First-principles data

PBEsol on rescaled r²SCAN geometries predicts that a neutral Zr vacancy in ZrSi2 (Cmcm) (removed Zr referred to the pure element) (remark: not checked against measurements) has an E_form of 3.68 eV. r²SCAN gives an In atom (bonded to 4 O and 1 H; to 5 O without the defect; 1.88 Å from the defect) at an O vacancy holding one H (charge +1; as H on metal; the missing O was bonded to 2 In and 1 Zn; nearest metals In at 2.1 Å, In at 2.1 Å, Zn at 2.3 Å, Ga at 2.9 Å and Zn at 3.1 Å) in glassy InGaZnO4 (remark: not checked against measurements; a learned potential made the glass; the structure isn't a minimum in HSE06; without the cell's charged background, about 0.2 eV higher per unit of positive charge; with the core hole its sign may differ) an initial-state ΔBE(In 1s) vs. the In mean in the defect-free film of 0.37 eV and a ΔE_B(In 1s, initial state) with respect to the same site in the defect-free cell of 0.66 eV. r²SCAN gives the O-W pair (O_i–W_Hf) in HZO (Pc) (polar orthorhombic phase, Hf and Zr in alternate (001) planes, charge +2, on the O site with 2 Zr at 2.04 to 2.16 Å and 1 Hf at 2.13 Å, atom: W with 7 O at 1.86 to 2.14 Å, part of the defect) a ground-state q_Bader(W) of 3.04 e. harmonic transition-state theory on r²SCAN+rVV10//rev-vdW-DF2 predicts that the elementary step SiH3I* → SiH3* + I* on the Si-terminated (011) surface of MnP-type RhSi (axes b < a < c) (remark: the same calculation in rev-vdW-DF2 missed its lab check on barriers; a pose with a barely broken bond is lower; no saddle was found on the path) has a log10 of the forward rate constant in s⁻¹ at 200 °C of 9.7, a log10 of the forward rate constant in s⁻¹ at 300 °C of 10.6 and a log10 of the forward rate constant in s⁻¹ at 400 °C of 11.2. B2GP-PLYP-D3(BJ)//ωB97X-D3(BJ) predicts that the gas-phase ion-pair formation e⁻ + Sb(OMe)3 → Sb(OMe)2⁺ + OCH3⁻ + e⁻ (remark: not checked against measurements) has a thermochemical onset at 0 K of 8.65 eV. CCSD(T)//ωB97X-D3(BJ) predicts that gaseous AlF3(OMe2) (name: (dimethyl ether)trifluoroaluminium) (remark: not checked against measurements; the ion is at best metastable) has a VDE of the anion (dissociated into weakly bound fragments) of 2.39 eV. RPBE//rev-vdW-DF2 gives the loss of one O atom from adsorbed CO2 to the Al/Rh-terminated RhAl(110) surface, leaving CO* and O* (remark: the reactant is unbound in this method, so this means little) an activation energy from the adsorbed reactant of 0.37 eV. TASK predicts that the H interstitial at the SiO2/Si0.75Ge0.25(001) interface (Si0.75Ge0.25 strained to Si) (5.6 Å into the amorphous SiO2 from interface 1, bonded to 1 O at charge +1, bonded to 1 Si at charge -1) (remark: one site in one model; one charge is only metastable; its depth differs with its charge; the same calculation in HSE06 missed its lab check) has an ε(0/-1) − E_VBM, Si0.75Ge0.25 of -0.52 eV. transition-state theory on HSE06-D3(BJ)//r²SCAN+rVV10 gives the reaction O-H* + Ru(EtCp)2 → O-Ru(EtCp)* + EtCpH (Ru(EtCp)2 = bis(ethylcyclopentadienyl)ruthenium) at a full inhibitor layer of 1,3-diisopropylimidazol-2-ylidene (bound by IiPr + H* → C9H17N2*; 0.7 per nm²) on methylated amorphous SiO2 as a model for SiOCH, with 2.8 Si–CH3 nm⁻² and 1.4 OH nm⁻² (1.45 nm² cell, gas at 10 Pa) (remark: not checked against measurements; one patch of a glass that a learned potential made; the slab may have a lower form; with estimated vibrations) an Arrhenius activation energy of the reaction from the adsorbed state at 250 °C of 2.99 eV, a common logarithm of the forward reaction rate coefficient (per second, from the adsorbed state) at 250 °C of -15.6, a log10 k_r (reverse reaction, k_r in s⁻¹) at 250 °C of 8.6, an Arrhenius-form activation energy for release of the gaseous product from the surface at 250 °C of 1.08 eV, a log10 k_des (k_des in s⁻¹) for the gaseous product at 250 °C of 8.8 and a lg of the reactive collision probability at the surface at 250 °C of -26.5. r²SCAN+rVV10 gives the reaction Mo(CO)6 → Mo(CO)5* + CO at a full inhibitor layer of 1-octanethiol (bound by OctSH + OH* → C8H17S* + H2O; 4.5 per nm²), less one molecule per cell, on amorphous Al2O3 with 7.2×10¹⁴ OH/cm² (1.11 nm² cell) (remark: not checked against measurements; from a constrained structure, not a true saddle; one patch of a glass that a learned potential made; the slab has a lower form) a saddle-point energy relative to the isolated reactants of 3.81 eV and an activation barrier relative to the adsorbed state of 4.29 eV. scalar-relativistic r²SCAN predicts that an isolated Cu⁰–In⁰ atom pair (lowest electronic state found) has an E(next) − E(lowest) for the electron configurations found at R = 1.4 Å of 0.45 eV, an E(next) − E(lowest) for the electron configurations found at R = 1.5 Å of 0.07 eV, an E(next) − E(lowest) for the electron configurations found at R = 1.6 Å of 0.22 eV, an E(next) − E(lowest) for the electron configurations found at R = 1.8 Å of 0.64 eV and an E(next) − E(lowest) for the electron configurations found at R = 2 Å of 0.94 eV. r²SCAN gives an O atom (bonded to 4 In; 3.38 Å from the defect) at interstitial H (charge +1; as a hydroxyl; nearest metals In at 2.6 Å, Zn at 2.6 Å, In at 2.7 Å, In at 2.9 Å and In at 3.0 Å) in amorphous ternary oxide containing indium and zinc in a mole ratio of 1 to 1 (remark: such values missed their lab check; a learned potential made the glass; includes a lasting rearrangement of the glass) a C_Q(¹⁷O) of -2.76 MHz and an asymmetry parameter of the nuclear quadrupole interaction of 0.48. In experiments on Si (Fd-3m), the defect level below the conduction band is 302 meV (for S, double donor, neutral S0 state (two bound electrons)) and the defect level below the conduction band is 302 meV, or 0.302 eV (for S, double donor, neutral S0 state (two electrons bound)). r²SCAN predicts that a substitutional S impurity (SSi) in diamond cubic silicon (net spin 0 μB at charge +2 and 1 μB at charge +1) (remark: this method missed its lab check) has a transition level ε(2+/1+) measured from the VBM of 0.21 eV and a transition level ε(2+/1+) measured down from the CBM of 0.56 eV. HSE06 gives near-interfacial V_O in an amorphous HfO2/InGa3Zn2O8 bilayer, both layers amorphous (2.0 Å into the amorphous HfO2 from interface 1, at a site bonded to 3 Hf + 1 Zn, Fermi level at the VBM of amorphous InGa3Zn2O8, against O2 molecules) (remark: one site in one model; a charge may be bound only by the small cell; not checked against measurements) a formation energy, charge state +1 of 1.58 eV. ωB97M-V/SMD//B3LYP-D4 gives the third transition state in the aqueous cleavage of the Ge-O bond of Ge(OH)2F-OSiH3 (a cluster model of SiGe's oxide) by HCl (3 further explicit waters, etchant at 1 mol/L, its parts already together, associative path; at this point: Ge-O breaks) a Wiberg bond order between the central Ge and the leaving O of 0.16, an IAO net charge q(Ge) of the central atom of 1.64 e and a leaving O atom charge (IAO) of -0.88 e. a collision-limit estimate on ωB97M(2)//PBE0-D3(BJ) predicts that the gas-phase reaction Ta(CH2Ph)Cl4 → TaCl4 + CH2Ph (remark: not checked against measurements) has a common logarithm of an upper bound on the high-pressure-limit rate constant in s⁻¹ at 200 °C of -2.5, a common logarithm of an upper bound on the high-pressure-limit rate constant in s⁻¹ at 300 °C of 1.4 and a common logarithm of an upper bound on the high-pressure-limit rate constant in s⁻¹ at 400 °C of 4.2. a collision-limit estimate on ωB97M-V//PBE0-D3(BJ) predicts that the gas-phase reaction AsH2(NEt2) → AsH2 + NEt2 (remark: not checked against measurements) has a common logarithm of an upper bound on the high-pressure-limit rate constant in s⁻¹ at 200 °C of -4.8, a common logarithm of an upper bound on the high-pressure-limit rate constant in s⁻¹ at 300 °C of -0.7 and a common logarithm of an upper bound on the high-pressure-limit rate constant in s⁻¹ at 400 °C of 2.1. HSE06 gives interstitial As in zinc-blende ZnSe (F-43m) a nearest-neighbor As-Zn distance (charge state +1) of 2.32 Å, a nearest-neighbor As-Zn distance (charge state 0) of 2.34 Å and a nearest-neighbor As-Zn distance (charge state -1) of 2.31 Å. RPBE + Boltzmann transport with electron-phonon scattering predicts that Ni2ZnGe (Fm-3m) (remark: the same calculation in r2SCAN missed its lab check on Hall coefficients for a constant mean free path) has a low-field ordinary Hall constant at 295 K (positive if hole-like) of 0.391 ×10⁻¹⁰ m³/C and a 295 K carrier Hall mobility (phonon scattering only) of 1.3 cm² V⁻¹ s⁻¹. r²SCAN-D4/SMD//B3LYP-D4 with 12 explicit outer waters predicts that [Ni(H2O)6]²⁺ + C2H4NO2⁻ = [Ni(C2H4NO2)(H2O)4]⁺ + 2 H2O (aqueous) (ligand, in any protonation state: glycinate) (remark: the same calculation in ωB97M-V/SMD missed its lab check; the method's mean absolute error on like measurements is 1.9 log units) has a log stability constant (log₁₀ K) at 25 °C of 9.2. rev-vdW-DF2 predicts that CH3CHCH adsorbed on the W(110) surface (remark: this method missed its lab check; some starts fell apart, so it may be short-lived) has a formation energy with CH4(g) and H2(g) as reference states of 1.05 eV. r²SCAN predicts that Mg at the Cu Σ3 (112)[1-10] symmetric tilt GB (fcc) (one solute atom per 0.63 nm²) (remark: only its sign was checked against measurements) has a change in ideal work of separation per segregant atom, Rice-Wang thermodynamic model, segregant at its most favourable site on either fracture surface (negative if embrittling) of -0.43 eV and a change in work of separation per unit area (solute at its most stable site on either fracture surface) of -0.11 J/m^2. ωB97X-D3(BJ) predicts that gaseous Fe(CO)4(NH3)⁻ (doublet, in loosely held pieces, anion of: amminetetracarbonyliron) has a zero-point energy correction of 1.863 eV. CCSD(T)//ωB97X-D3(BJ) gives gaseous Ti(SH) (name: (sulfanyl)titanium) (remark: not checked against measurements; not a one-electron transition, so may not be a spectrum's first strong band) an ionization energy without geometry relaxation of 6.71 eV. HSE06 on r²SCAN geometries gives a Zn atom (bonded to 4 O; 3.57 Å from the defect) at interstitial H (charge -1; as a hydroxyl; nearest metals Zn at 2.5 Å, In at 2.7 Å, In at 2.8 Å, Ga at 2.9 Å and Zn at 2.9 Å) in amorphous In-Ga-Zn oxide (In:Ga:Zn = 2:2:1) (remark: such values missed their lab check; a learned potential made the glass; it may ionize in a larger cell; metals trap two of the electrons, and in HSE06 such forms are almost never as stable as charge +1; includes a lasting rearrangement of the glass) a ⁶⁷Zn NMR quadrupolar coupling parameter C_Q of -12.1 MHz. r²SCAN-D4/SMD//B3LYP-D4 predicts that aqueous Ge–Ge bond scission in the Ge model cluster GeH(GeH3)2–GeH3 by HF (3 further explicit waters, etchant at 1 mol/L, direct path with no adduct) (remark: this method missed its lab check; ωB97M-V's barriers for Ge and SiGe are far above those from measured etch rates) has a Gibbs energy of activation at 25 °C taken as the largest increase from the reactants or any preceding minimum of 161.4 kJ mol⁻¹ and a log10(k_Eyring/s⁻¹) per bond at 25 °C with 1 mol/L etchant of -15.5. r²SCAN+rVV10 on r²SCAN geometries gives aluminum interstitial in amorphous Al2SiO5 (charge 0, mean over cells) (remark: not checked against measurements; a learned potential made the glass; a lower path may be missing) a diffusion barrier for 10 Å of travel starting at the global-minimum site of 3.08 eV. PBEsol predicts that a TaN/a-Al2O3/TaN metal–insulator–metal (MIM) stack with (001) electrode faces (interface 2) (remark: one small model of the interface; the same calculation in HSE06 failed its lab check) has a conduction band offset between the metal Fermi level and the oxide, E_CBM − E_F of 0.30 eV. optB88-vdW//rev-vdW-DF2 gives the reaction Al(acac)(CH3)* → Al(acac)* + CH3* on Al/Ir-terminated IrAl(110) (acac: acetylacetonate) (remark: the same calculation in rev-vdW-DF2 missed its lab check) an activation energy from the adsorbed reactant of 0.95 eV. HSE06 at r²SCAN's lattice gives the N-N pair (NO–NO) in β-gallium oxide (C2/m) (charge 0, at a 3-fold site of O, C2h symmetry) a bond length r(N–N) in the defect center of 1.521 Å. r²SCAN+rVV10 gives a free-standing (101) slab of polar orthorhombic (Pca21) HfO2 with 8 cation layers (polar axis c, with 1 × (3 O replaced by 2 N) on each face per 36 Å² cell, faces named by its polarization as cut) (remark: not checked against measurements) an energy of the parent bulk crystal relative to the bulk monoclinic (P21/c) phase of 44.8 meV per cation. r²SCAN gives O diffusion along the Σ13 (431)[-111] symmetric tilt grain boundary in bcc Mo (remark: this method missed its lab check; the saddle lies below the minimum in this method, so it's no true barrier) an activation energy in the easiest direction minus the bulk value of 0.85 eV and a lowest grain-boundary diffusion activation energy relative to bulk, including the segregation energy of -1.44 eV.